Computed values

With r2SCAN meta-GGA, we obtain for Na4MnN2S [P4/mmm] a volume of 15.1 Å³/atom.
Calculations on In₂AlAsSb₂ [No. 156] (+2% biaxial strain in the (0001) plane) with DFT (PBEsol) yield a volume of 31.5 Å³/atom.